Calculated properties

With SevenNet-l3i5 (machine-learned potential), we obtain for PtCdSi (F-43m) a lowest optical phonon frequency at Γ (imaginary shown as negative) of 89.65 cm-1. With PBEsol, we obtain for marcasite-type RuAs2 ((001)-plane biaxial strain: +2.4%) a lowest optical phonon frequency at Γ (imaginary shown as negative) of 124.1 cm-1. With PBE, we obtain for TiRuIrAl (P4mm) a lowest optical phonon frequency at Γ (imaginary shown as negative) of 138.1 cm-1. With LDA, we obtain for Ga2AlAs3 (Imm2) (biaxially strained by +2% in the (001) plane, cell otherwise fixed) a lowest optical phonon frequency at Γ (imaginary shown as negative) of 78.11 cm-1. With GFN1-xTB (tight binding), we obtain for SnSi5 (P3m1) a lowest optical phonon frequency at Γ (imaginary shown as negative) of 51.33 cm-1. With EAM (force field), we obtain for Fe7Co5Ni2 (P2/m) a lowest optical phonon frequency at Γ (imaginary shown as negative) of 80.66 cm-1. With MACE-MPA-0+D3(BJ) (machine-learned potential), we obtain for NaSbO3 (P4/mbm) a lowest optical phonon frequency at Γ (imaginary shown as negative) of 93.24 cm-1. Calculations on HfNb5C5 (Cm) with PET-OMat-S (machine-learned potential) yield a lowest optical phonon frequency at Γ (imaginary shown as negative) of 159.5 cm-1. Calculations on θ-TaN (P-6m2) with optB88-vdW yield a lowest optical phonon frequency at Γ (imaginary shown as negative) of 510.8 cm-1. With PET-OMat-S (machine-learned potential), we obtain for TiWN (Cmmm) a lowest optical phonon frequency at Γ (imaginary shown as negative) of -118.2 cm-1. With r²SCAN, we obtain for ordered Sn0.5Si0.5P (P3m1) a lowest optical phonon frequency at Γ (imaginary shown as negative) of 75.13 cm-1. With SevenNet-0 (machine-learned potential), we obtain for CaHgOS (P63mc) ((0001)-plane biaxial strain: -1.6%) a lowest optical phonon frequency at Γ (imaginary shown as negative) of 25.04 cm-1.